Simulation summary

crystal  symmetry  theory  remark  density of states within about 0.2 eV of the Fermi energy [states/eV per atom]  avg. Fermi velocity vF [10⁵ m/s]
TlGaAs2  P4/mmm  PBE  doubtful: the k-mesh, or the interpolation on it, may be too coarse  0.512  7.064